Within HSE06 ΔSCF on r2SCAN+rVV10 geometries, a surface Zn atom (bonded to 3 O, and to C of the adsorbate; 1.6 Å below the adsorbate-free surface's top heavy atom) beside intact adsorbed InEt3 on clean amorphous InGaZnO4 surface (adsorbate coverage of 0.86 per nm²) (remark: its lab check passed, but had no case like this; one small patch, and a learned potential made the glass; at best metastable, as a reacted form is lower) is found to have a XPS chemical shift of Zn 2p3/2 from the substrate component of 0.15 eV.